Calculations on a Ta(Ti) center in TiC (titanium carbide) [Fm-3m] (Δμ_i ≤ 0 and vacancy E_f ≥ 0 as the only bounds on the rich limits, no limits from other compounds) with RPBE on r2SCAN geometries (remark: not checked against measurements) yield a defect formation energy of dissolved Ta, Ti-rich chemical potentials, bulk Ta reference of -1.41 eV and a defect formation energy of dissolved Ta, C-rich chemical potentials, bulk Ta reference of -1.91 eV.
With PBEsol on r2SCAN geometries, we obtain for a Co(Si) center in Ni2Si (dinickel silicide) [Pnma] (remark: not checked against measurements) a Co impurity formation energy, referenced to bulk Co and bulk Si of 2.23 eV.
Calculations on a Li(Hf) center in HfC (hafnium carbide) [Fm-3m] with PBEsol on r2SCAN geometries (remark: not checked against measurements) yield a Li impurity formation energy, referenced to bulk Li and bulk Hf of 6.33 eV.
With optB86b-vdW on r2SCAN geometries, we obtain for a Pt(Ti) center in TiSi2 (titanium disilicide) [Cmcm] (Δμ_i ≤ 0 and vacancy E_f ≥ 0 as the only bounds on the rich limits, no limits from other compounds) (remark: not checked against measurements) a defect formation energy of dissolved Pt, Ti-rich chemical potentials, bulk Pt reference of 2.62 eV and a defect formation energy of dissolved Pt, Si-rich chemical potentials, bulk Pt reference of 0.92 eV.
With PBEsol on r2SCAN geometries, we obtain for a Fe(Ta) center in Ta2AlC [P63/mmc] (remark: not checked against measurements) a Fe impurity formation energy, referenced to bulk Fe and bulk Ta of 1.96 eV.
Calculations on Au on Si's site in TiSi [Pnma] (rich limits set by the pure elements or spontaneous vacancies, ignoring other compounds) with PBEsol on r2SCAN geometries (remark: not checked against measurements) yield a defect formation energy of dissolved Au, Ti-rich chemical potentials, bulk Au reference of -0.09 eV and a defect formation energy of dissolved Au, Si-rich chemical potentials, bulk Au reference of 1.62 eV.
With RPBE on r2SCAN geometries, we obtain for K on Ti's site in TiB2 [P6/mmm] (remark: not checked against measurements; may not be converged with the cell's size) a K impurity formation energy, referenced to bulk K and bulk Ti of 9.47 eV.
With DD-PBE0 on r2SCAN geometries, we obtain for interstitially incorporated Co in amorphous Hf2Si2O5N2 (for q = 0, averaged over cells with only the lowest-energy site of each counted) (remark: not checked against measurements; a learned potential made the glass) a solution energy relative to a free Co atom of -1.57 eV.
Calculations on interstitially incorporated Ag in amorphous Si4O5N2 (charge state q = +1, electron chemical potential at midgap, average over the cells' most stable sites) with r2SCAN+rVV10 on r2SCAN geometries (remark: not checked against measurements; a learned potential made the glass) yield an insertion energy relative to bulk Ag of 1.67 eV and a solution energy relative to a free Ag atom of -1.50 eV.
With PBEsol on rescaled r2SCAN geometries, we obtain for a Br(i) center in Ti5Si3 (pentatitanium trisilicide) [P63/mcm] (lowest-energy site, Br coordinated by 6 Ti, Br from HBr with H2 released) (remark: not checked against measurements) a dissolution energy neglecting zero-point vibrations of -0.10 eV and a ΔE_sol (with r2SCAN ZPE correction) of -0.09 eV.
Calculations on one Cl2 molecule in organosilicate glass (SiCOH) with one methyl group to each Si (modelled as Si22C22O33H66) (at one cell's lowest site, centred 1.9 Å from the nearest atom of the undisturbed glass, closest contact Cl to H 2.66 Å) with rev-vdW-DF2 on r2SCAN+rVV10 geometries (remark: not checked against measurements; the glass is a bond-switching model; for the intact gas, which may also react with the glass) yield a binding energy of the dissolved species in the host (free gas as zero, negative if bound) of -0.29 eV.
Calculations on a Co(N) center in TaN (tantalum nitride) [P-62m] with RPBE on r2SCAN geometries (remark: not checked against measurements; may not be converged with the cell's size) yield a solution energy of Co relative to bulk Co and N2 of 5.60 eV.
Calculations on Cd on C's site in NbC [Fm-3m] with optB86b-vdW on r2SCAN geometries (remark: not checked against measurements) yield a dissolution energy of Cd with bulk Cd and diamond as reference states of 5.93 eV.
With optB86b-vdW on r2SCAN geometries, we obtain for a Ca(Hf) center in HfN (hafnium nitride) [Fm-3m] (Δμ_i ≤ 0 and vacancy E_f ≥ 0 as the only bounds on the rich limits, no limits from other compounds) (remark: not checked against measurements) a defect formation energy of dissolved Ca, Hf-rich chemical potentials, bulk Ca reference of 0.06 eV and a defect formation energy of dissolved Ca, N-rich chemical potentials, bulk Ca reference of -1.60 eV.
Calculations on Ni on N's site in VN [P-6m2] with optB86b-vdW on r2SCAN geometries (remark: not checked against measurements) yield a solution energy of Ni relative to bulk Ni and N2 of 7.58 eV.
With RPBE on r2SCAN geometries, we obtain for interstitial vanadium in RuSi (ruthenium monosilicide) [Pm-3m] (remark: not checked against measurements; the lone guest isn't fully relaxed; it pushes an atom of Si off its site) a heat of solution of V from bulk vanadium of 6.16 eV.